Formula; Case; Method; Remark; Result
Si(100)-(2×1) with two Cl per dimer, one on each dimer atom; reaction MoCl5 → MoCl4* + Cl* (opening one of the surface's Si-Si bonds), surface cell area 1.18 nm², p = 10 Pa; transition-state theory on rev-vdW-DF2//r2SCAN+rVV10; "this method missed its lab check on sticking probabilities; a spin crossing wasn't calculated; an upper limit; the path runs on past a lower product; the product can fall back, so it assumes a further step that takes 1 s; with estimated vibrations"; "log10(net TOF / s⁻¹) at 150 °C, without competing reactions -24.1; log10(net TOF / s⁻¹) at 250 °C, without competing reactions -21.9; log10(net TOF / s⁻¹) at 350 °C, without competing reactions -20.4; log10(net TOF / s⁻¹) at 450 °C, without competing reactions -19.4"
amorphous Si3N4 with 4.3 NH2 and 4.3 NH per nm²; "reaction Mo(CO)6 → MoC6O6(NH2)* (in which the surface's Si-N bond parts, with what it took from the surface in brackets) at a full inhibitor layer of octylphosphonic acid (bound by OctPO3H2 + NH2* → PC8H18O3* + NH3; 4.3 per nm²), 1.16 nm² cell, gas at 10 Pa"; transition-state theory on ωB97M-V//r2SCAN+rVV10; "not checked against measurements; from a constrained structure, not a true saddle; its edge-sharing tetrahedra may be unusually reactive; one patch of a glass that a learned potential made; other bonds change too; the final products' energy is unknown; the slab has a lower form; with estimated vibrations"; "log10(net TOF / s⁻¹) at 150 °C, without competing reactions -94.0; log10(net TOF / s⁻¹) at 250 °C, without competing reactions -76.1; log10(net TOF / s⁻¹) at 350 °C, without competing reactions -63.9"
Co(0001) (clean surface); "reaction C2H3O2* → C2H3O* + O* at a full inhibitor layer of acetic acid (bound by AcOH → C2H3O2* + ½ H2; 6.8 per nm²), 1.47 nm² periodic slab model"; transition-state theory on r2SCAN+rVV10; "this method missed its lab check on layers' densities and losses; faster ways of decomposing weren't searched; other bonds change too; the product can fall back, so it assumes a further step that takes 1 s; the products may lie far above their lowest places; with estimated vibrations"; "log10(net TOF / s⁻¹) at 150 °C, without competing reactions -12.2; log10(net TOF / s⁻¹) at 250 °C, without competing reactions -9.9; log10(net TOF / s⁻¹) at 350 °C, without competing reactions -8.4; log10(net TOF / s⁻¹) at 450 °C, without competing reactions -7.2"
Mo(110) (clean surface); "reaction AlCl3 → AlCl* + Cl* + Cl* at a full inhibitor layer of (dimethylamino)trimethylsilane (bound by SiMe3(NMe2) → SiC5H14N* + ½ H2; 2.0 per nm²), surface cell area 1.54 nm², p = 10 Pa"; transition-state theory on optB88-vdW//r2SCAN+rVV10; "not checked against measurements; a higher saddle may lie on the way; the inhibitors move aside, over an unknown barrier; with estimated vibrations"; "log10(net TOF / s⁻¹) at 150 °C, without competing reactions 4.2; log10(net TOF / s⁻¹) at 250 °C, without competing reactions 3.8; log10(net TOF / s⁻¹) at 350 °C, without competing reactions 3.3"
amorphous Si2N2O with 1.7 NH2, 3.4 OH and 3.4 NH per nm²; reaction O-H* + Ru(PhEt)(Et-chd) → O-Ru(PhEt)(Et-chd·H)* (Ru(PhEt)(Et-chd) = (1-ethyl-1,4-cyclohexadiene)(ethylbenzene)ruthenium), 1.18 nm² cell, gas at 10 Pa; transition-state theory on ωB97M-V//r2SCAN+rVV10; "r2SCAN+rVV10 missed its lab check on sticking probabilities; a lower path may exist; its edge-sharing tetrahedra may be unusually reactive; one patch of a glass that a learned potential made; the product can fall back, so it assumes a further step that takes 1 s; the slab has a lower form"; "log10(net TOF / s⁻¹) at 150 °C, without competing reactions -11.9; log10(net TOF / s⁻¹) at 250 °C, without competing reactions -12.7; log10(net TOF / s⁻¹) at 350 °C, without competing reactions -13.3; log10(net TOF / s⁻¹) at 450 °C, without competing reactions -13.7"
SiOCH, modeled as methylated amorphous SiO2 with 2.8 Si-CH3 and 1.4 OH per nm²; "reaction [C2H3O2]* + Ru(PhEt)(Et-chd) → [C2H3O2]Ru(PhEt)* + Et-chd (Ru(PhEt)(Et-chd) = (1-ethyl-1,4-cyclohexadiene)(ethylbenzene)ruthenium) at a full inhibitor layer of acetic acid (bound by AcOH + OH* → C2H3O2* + H2O; 0.7 per nm²), surface cell area 1.45 nm², p = 10 Pa"; transition-state theory on ωB97M-V//r2SCAN+rVV10; "not checked against measurements; crowded by its periodic images; no saddle was found; one patch of a glass that a learned potential made; the products lie above the transition state; the slab may have a lower form; with estimated vibrations"; "log10(net TOF / s⁻¹) at 150 °C, without competing reactions -26.5; log10(net TOF / s⁻¹) at 250 °C, without competing reactions -20.6; log10(net TOF / s⁻¹) at 350 °C, without competing reactions -16.6"
pristine TiN(100); "reaction Ru(EtCp)(NC4H4) → C11H12NRu* + H* (by C-H scission, on the surface's metal atoms; Ru(EtCp)(NC4H4) = (ethylcyclopentadienyl)(pyrrolyl)ruthenium) at a full inhibitor layer of acetic acid (bound by AcOH → C2H3O2* + ½ H2; 5.6 per nm²), surface cell area 1.78 nm², p = 10 Pa"; transition-state theory on optB88-vdW//r2SCAN+rVV10; "not checked against measurements; from a constrained structure, not a true saddle; its electronic state is in doubt; the final products' energy is unknown; with estimated vibrations"; "log10(net TOF / s⁻¹) at 150 °C, without competing reactions -44.1; log10(net TOF / s⁻¹) at 250 °C, without competing reactions -35.9; log10(net TOF / s⁻¹) at 350 °C, without competing reactions -30.2"
bare (010) surface plane of NiSi (Pnma indexing, shortest cell edge along b); "reaction Hf(NMe2)4 → C8H23HfN4* + H* (by C-H scission; Hf(NMe2)4 = tetrakis(dimethylamido)hafnium) at a full inhibitor layer of butanethiol (bound by BuSH → C4H9S* + H*; 4.4 per nm²), less one molecule per cell,, surface cell area 1.13 nm², p = 10 Pa"; transition-state theory on r2SCAN+rVV10; "not checked against measurements; a product has no bond to the surface, and might desorb; assumes that the H is carried off; crowded by its periodic images; the inhibitors move aside, over an unknown barrier; the reference layer relaxed to a lower form; the slab has a lower form; with estimated vibrations"; "log10(net TOF / s⁻¹) at 150 °C, without competing reactions -23.1; log10(net TOF / s⁻¹) at 250 °C, without competing reactions -20.3; log10(net TOF / s⁻¹) at 350 °C, without competing reactions -18.3"
amorphous Al2O3 with 7.2 OH/nm²; "reaction O-[C4H11Si]* + MoO2Cl2 → O-MoOCl2(O[C4H11Si])* at a full inhibitor layer of butylsilane (bound by SiH3(nBu) + H* → SiC4H11* + H2; 2.7 per nm²), surface cell area 1.11 nm², p = 10 Pa"; transition-state theory on r2SCAN+rVV10; "not checked against measurements; from a constrained structure, not a true saddle; one patch of a glass that a learned potential made; the product can fall back, so it assumes a further step that takes 1 s; the slab has a lower form; with estimated vibrations"; "log10(net TOF / s⁻¹) at 250 °C, without competing reactions -3.9; log10(net TOF / s⁻¹) at 400 °C, without competing reactions -6.2; log10(net TOF / s⁻¹) at 550 °C, without competing reactions -7.7"
monoclinic HfO2(001) after amination to coverages of 3.8 nm⁻² bridging NH2 and 3.8 nm⁻² bridging OH; "reaction Hf(NMe2)4 → HfC8H24N4(H)* (in which the surface's O-H bond parts, with what it took from the surface in brackets; Hf(NMe2)4 = tetrakis(dimethylamido)hafnium), surface cell area 1.06 nm², p = 10 Pa"; transition-state theory on optB88-vdW//r2SCAN+rVV10; "r2SCAN+rVV10 missed its lab check on sticking probabilities; crowded by its periodic images; the product can fall back, so it assumes a further step that takes 1 s; the slab has a lower form; with estimated vibrations"; "log10(net TOF / s⁻¹) at 150 °C, without competing reactions 3.7; log10(net TOF / s⁻¹) at 250 °C, without competing reactions -0.6; log10(net TOF / s⁻¹) at 350 °C, without competing reactions -3.7; log10(net TOF / s⁻¹) at 450 °C, without competing reactions -5.8"
W(110) (clean surface); "reaction [C5H14NSi]* + Si(OH)(OtBu)3 → OH* + [C5H14NSi]Si(OtBu)3* (Si(OH)(OtBu)3 = tris(tert-butoxy)(hydroxy)silane) at a full inhibitor layer of (dimethylamino)trimethylsilane (bound by SiMe3(NMe2) → SiC5H14N* + ½ H2; 2.0 per nm²), less one molecule per cell,, surface cell area 1.48 nm², p = 10 Pa"; transition-state theory on r2SCAN+rVV10; "not checked against measurements; from a constrained structure, not a true saddle; the final products' energy is unknown; with estimated vibrations"; "log10(net TOF / s⁻¹) at 150 °C, without competing reactions -31.8; log10(net TOF / s⁻¹) at 250 °C, without competing reactions -26.3; log10(net TOF / s⁻¹) at 350 °C, without competing reactions -22.7"
bare Cu(111); "reaction Ru(dmpd)2 → C14H21Ru* + H* (by C-H scission; Ru(dmpd)2 = bis(2,4-dimethylpentadienyl)ruthenium) at a full inhibitor layer of aniline (bound by aniline → C6H6N* + ½ H2; 5.4 per nm²), 1.48 nm² cell, gas at 10 Pa"; transition-state theory on r2SCAN+rVV10; "not checked against measurements; a surface atom is drawn up, over an unknown barrier; from a constrained structure, not a true saddle; the final products' energy is unknown; with estimated vibrations"; "log10(net TOF / s⁻¹) at 150 °C, without competing reactions -39.1; log10(net TOF / s⁻¹) at 250 °C, without competing reactions -31.8; log10(net TOF / s⁻¹) at 350 °C, without competing reactions -26.8"
H-terminated Si0.5Ge0.5(100)-(2×1) (one H per dimer atom); reaction Si-H* + MoOCl4 → Si-Cl* + MoHOCl3, surface cell area 1.22 nm², p = 10 Pa; transition-state theory on rev-vdW-DF2//r2SCAN+rVV10; "this method missed its lab check on sticking probabilities; a higher saddle may lie on the way; a lower path may exist; an electron probably moves on adsorption; one random arrangement of the alloy"; "log10(net TOF / s⁻¹) at 150 °C, without competing reactions -1.7; log10(net TOF / s⁻¹) at 250 °C, without competing reactions -1.6; log10(net TOF / s⁻¹) at 350 °C, without competing reactions -1.4; log10(net TOF / s⁻¹) at 450 °C, without competing reactions -1.3"
wurtzite CoO(0001) with 5.7 bridging OH per nm² (a model of native cobalt oxide); reaction Ru(acac)2(CO)2 → Ru(acac)(CO)2* + acac* (Ru(acac)2(CO)2 = bis(acetylacetonato)dicarbonylruthenium), surface cell area 1.40 nm², p = 10 Pa; transition-state theory on rev-vdW-DF2//r2SCAN+rVV10; "this method missed its lab check on sticking probabilities; a lower path may exist; a lower, reacted state exists; the product can fall back, so it assumes a further step that takes 1 s; this method nearly closes the oxide's gap"; "log10(net TOF / s⁻¹) at 150 °C, without competing reactions -10.2; log10(net TOF / s⁻¹) at 250 °C, without competing reactions -8.9; log10(net TOF / s⁻¹) at 350 °C, without competing reactions -8.6; log10(net TOF / s⁻¹) at 450 °C, without competing reactions -9.6"
Ge(100)-(2×1) with two H per dimer, one on each dimer atom; reaction Ge-H* + MoF6 → Ge-F* + MoHF5, surface cell area 1.28 nm², p = 10 Pa; transition-state theory on optB88-vdW//r2SCAN+rVV10; "r2SCAN+rVV10 missed its lab check on sticking probabilities; a higher saddle may lie on the way; an electron probably moves on adsorption; the path was followed in a higher electronic state"; "log10(net TOF / s⁻¹) at 150 °C, without competing reactions -5.4; log10(net TOF / s⁻¹) at 250 °C, without competing reactions -3.4; log10(net TOF / s⁻¹) at 350 °C, without competing reactions -2.4; log10(net TOF / s⁻¹) at 450 °C, without competing reactions -1.8"
bare Ru(0001); "reaction [C4H11O3Si]H* + Hf(NMe2)4 → [C4H11O3Si]Hf(NMe2)3* + HNMe2 (Hf(NMe2)4 = tetrakis(dimethylamido)hafnium) at a full inhibitor layer of butyltrihydroxysilane (bound by Si(nBu)(OH)3 → SiC4H11O3* + ½ H2; 5.1 per nm²), 1.57 nm² cell, gas at 10 Pa"; transition-state theory on r2SCAN+rVV10; "not checked against measurements; a product has no bond to the surface, and might desorb; an unconfirmed saddle; the separated products may be too high; with estimated vibrations"; "log10(net TOF / s⁻¹) at 150 °C, without competing reactions -17.1; log10(net TOF / s⁻¹) at 250 °C, without competing reactions -15.1; log10(net TOF / s⁻¹) at 350 °C, without competing reactions -13.7"
bare cubic TaN(100), distorted; reaction MoCl5 → MoCl4* + Cl*, 1.54 nm² cell, gas at 10 Pa; transition-state theory on optB88-vdW//r2SCAN+rVV10; "r2SCAN+rVV10 missed its lab check on sticking probabilities; a structure isn't fully relaxed; from a constrained structure, not a true saddle; includes a rearrangement of the surface; its electronic state is in doubt; the ideal slab's distortion is peculiar to this cell; the product can fall back, so it assumes a further step that takes 1 s; with estimated vibrations"; "log10(net TOF / s⁻¹) at 150 °C, without competing reactions 2.7; log10(net TOF / s⁻¹) at 250 °C, without competing reactions 2.3; log10(net TOF / s⁻¹) at 350 °C, without competing reactions 1.8; log10(net TOF / s⁻¹) at 450 °C, without competing reactions 1.5"
hydroxylated hexagonal La2O3(0001) (10.0 OH/nm²); reaction MoCl5 → MoCl4* + Cl*, surface cell area 1.20 nm², p = 10 Pa; transition-state theory on HSE06-D3(BJ)//r2SCAN+rVV10; "r2SCAN+rVV10 missed its lab check on sticking probabilities; a higher saddle may lie on the way; a lower path may exist; includes a rearrangement of the surface; other bonds change too; the product can fall back, so it assumes a further step that takes 1 s; the slab has a lower form; the surface has many forms, and lower ones may exist"; "log10(net TOF / s⁻¹) at 150 °C, without competing reactions 1.8; log10(net TOF / s⁻¹) at 250 °C, without competing reactions 1.6; log10(net TOF / s⁻¹) at 350 °C, without competing reactions 1.5; log10(net TOF / s⁻¹) at 450 °C, without competing reactions 1.5"
bare C54-TiSi2(001); "reaction C2H5O* + H2 → EtOH + H* at a full inhibitor layer of ethanol (bound by EtOH → C2H5O* + H*; 5.1 per nm²), 1.57 nm² cell, gas at 10 Pa"; transition-state theory on r2SCAN+rVV10; "this method missed its lab check on layers' densities and losses; other bonds change too; the loss may only thin the layer; the reference surface relaxed to a lower form; the slab has a lower form; the surface rearranged as it relaxed"; "log10(net TOF / s⁻¹) at 150 °C, without competing reactions -11.9; log10(net TOF / s⁻¹) at 250 °C, without competing reactions -8.3; log10(net TOF / s⁻¹) at 350 °C, without competing reactions -6.0; log10(net TOF / s⁻¹) at 450 °C, without competing reactions -4.3"
Rh(111) (clean surface); "reaction MoCl5 → MoCl4* + Cl* at a full inhibitor layer of aniline (bound by aniline → C6H6N* + ½ H2; 3.0 per nm²), less one molecule per cell,, surface cell area 0.99 nm², p = 10 Pa"; transition-state theory on rev-vdW-DF2//r2SCAN+rVV10; "not checked against measurements; its electronic state is in doubt; other bonds change too; r2SCAN+rVV10's magnetism here may be an artefact; the inhibitors move aside, over an unknown barrier; the product can fall back, so it assumes a further step that takes 1 s; with estimated vibrations"; "log10(net TOF / s⁻¹) at 250 °C, without competing reactions 3.9; log10(net TOF / s⁻¹) at 400 °C, without competing reactions 3.4; log10(net TOF / s⁻¹) at 550 °C, without competing reactions 2.8"
amorphous InGaZnO4 with 6.9 OH/nm²; "reaction O-H* + Ru(EtCp)2 → O-Ru(EtCp)* + EtCpH (Ru(EtCp)2 = bis(ethylcyclopentadienyl)ruthenium) at a full inhibitor layer of aniline (bound by aniline + OH* → C6H6N* + H2O; 4.3 per nm²), less one molecule per cell,, surface cell area 1.16 nm², p = 10 Pa"; transition-state theory on HSE06-D3(BJ)//r2SCAN+rVV10; "not checked against measurements; a spectator ligand has slipped on or left its metal; an upper limit; assumes that the by-product leaves freely; crowded by its periodic images; from a constrained structure, not a true saddle; one patch of a glass that a learned potential made; the final products' energy is unknown; the slab has a lower form; with estimated vibrations"; "log10(net TOF / s⁻¹) at 150 °C, without competing reactions -37.9; log10(net TOF / s⁻¹) at 250 °C, without competing reactions -30.9; log10(net TOF / s⁻¹) at 350 °C, without competing reactions -26.2"